Calculated properties

r2SCAN+rVV10 predicts that a free-standing 2D crystal of AgCoCl3 (Cmc2_1) (2L) (remark: not the ground state) has an electron affinity χ of 5.21 eV. GGA-PBEsol predicts that Sr-site Lu in antiferrodistortive SrTiO3 (1 of 8 replaced) has an a-axis length of 5.450 angstrom, a lattice parameter c of 7.828 angstrom, an average distance from the impurity site to the 12 nearest atoms of 2.653 angstrom and a relative change in volume per atom of -1.125 %. HISS gives Mg-site Cd (site 1 of 2) in Mg3Pt12Ge (P4/mmm) (1 of 6 replaced) a DOS within ~0.4 eV of E_F of 0.530 states/eV per atom. r2SCAN+D3(BJ) predicts that vanadium-site Sr in ilmenite-type CuVO3 (R-3) (1 of 8 replaced) has a total spin moment m_s of the cell of 3 μB and a largest atomic spin magnetic moment of 0.444 μB. EAM (force field) predicts that Co8Ni2Pt (C2/m) has a mean atomic volume of 11.3 Å³ per atom. MS-B86bl predicts that the (110) surface of Mg2RhAu (P4/mmm) (9.1 Å film) (remark: doubtful: it includes the strain energy of another functional's geometry) has a surface energy per unit area of 1.27 J/m². GAM predicts that Ti2PtSiGe (Pmc2_1) has an enthalpy of formation of -0.81 eV per atom. HSE06 predicts that the (110) surface of Rh3Cu7 (C2/m) (14.1 Å film) (remark: doubtful: it includes the strain energy of another functional's geometry) has a surface energy per unit area of 1.77 J/m². HSE12s gives La4IrO7 (C2/m) a DOS within ~0.4 eV of E_F of 0.121 states/eV per atom. r²SCAN gives a (100) slab of Mg3IrCu (Cmcm) (film 6.7 angstroms in thickness) (remark: doubtful: the cell's symmetry or starting geometry may have kept it from a lower structure) a DOS within ~0.2 eV of E_F of 0.442 states/eV per atom. r2SCAN+SOC predicts that a (100) slab of Pd5Cu2Sb (I4/mmm) (film 10.1 angstroms in thickness) has a DOS within ~0.2 eV of E_F of 0.419 states/eV per atom. HSEsol gives a (11-20) slab of CdHg2ZnS4 (P3m1) (film 8.1 angstroms in thickness) a theoretical lowest direct bandgap of 2.191 eV. HSE06 predicts that a neutral Sr vacancy defect in SrNiCu2 (R3m) (periodic cell with 32 atoms) has a DOS within ~0.4 eV of E_F of 0.330 states/eV per atom. BEEF-vdW predicts that a (100) slab of BaScAu (P4/nmm) (film 12.0 angstroms in thickness) has a workfunction of 2.78 eV. r²SCAN gives a neutral Y-on-Cu antisite in Y2Ru3Cu (R-3m) (24-atom cell, μ_i = μ_i(pure element)) a formation enthalpy of 2.06 eV. r2SCAN+rVV10 predicts that Au substituting for Pd (site 3 of 4) in HfPd9Zn2 (P4/mmm) (1 in 18) has an energy of substitution of -0.11 eV. GGA-PBEsol predicts that a neutral Se vacancy (next to 3 Sn) in a sheet of TaSn2Se6 (27-atom cell) has a DOS within ~0.4 eV of E_F of 0.254 states/eV per atom. PET-OMat-S+D3(BJ) (machine-learned potential) gives K-site Sr in KTe3O6F (R-3) (1 of 4 replaced) an energy of substitution of -2.24 eV. GGA-PBEsol predicts that MnFe4Al3 (P4/mmm) (remark: doubtful) has a total magnetic moment per atom of 0.35 μB per atom. HSE06 predicts that Ag5BiTe6 (C2/m) has a DOS within ~0.4 eV of E_F of 0.460 states/eV per atom. GGA-PBEsol predicts that Cu-site Li (next to 8 Al, 1 Cu and 5 Ir) in Ir2Ni3Cu3Al8 (P4mm) (1 of 6 replaced) has an energy of substitution of -0.38 eV. LAK gives a free-standing 2D crystal of Te2As2Se (R-3m) (3L) an electron affinity χ of 3.90 eV. PET-MAD-S 1.6 (machine-learned potential) predicts that a (100) slab of LaNb2Al4 (I4/mmm) (film 7.0 angstroms in thickness) has a surface energy per unit area of 1.70 J/m². r²SCAN gives a (110) slab of SnGe2 (Cmcm) (8.2 Å thick hydrogen-passivated film) an electron affinity χ of 3.51 eV. r²SCAN predicts that Nb-site Ir in KNbO3 (Pm) (1 of 6 replaced) has a total spin moment m_s of the cell of 2 μB and a largest atomic spin magnetic moment of 0.906 μB. PET-OMAD-S (machine-learned potential) gives BaGeTe3 (P-1) an enthalpy of formation of -0.67 eV per atom. r²SCAN gives CdIrAl2 (Cmcm) an enthalpy of formation of -0.46 eV per atom. r²SCAN predicts that CrO2 (Pnma) has a DOS within ~0.4 eV of E_F of 0.344 states/eV per atom, a spin polarization around the Fermi energy of 100 % and a largest atomic spin magnetic moment of 2.250 μB. PET-OMat-S (machine-learned potential) predicts that Ti2VSn (P4/mmm) has an enthalpy of formation of -0.22 eV per atom. r2SCAN+rVV10 gives Pb2TaRuO6 (R-3) (remark: doubtful: it includes the strain energy of another functional's geometry) an enthalpy of formation of -1.88 eV per atom. r²SCAN predicts that K substituting for Ba (next to 4 Al and 8 Ga) in Ba2Ga3Al (Fmmm) (1 in 8) has an energy of substitution of 1.34 eV. r²SCAN predicts that a (010) slab of AgCuNiSn (Ama2) (film 4.5 angstroms in thickness) has a surface energy per unit area of 0.84 J/m².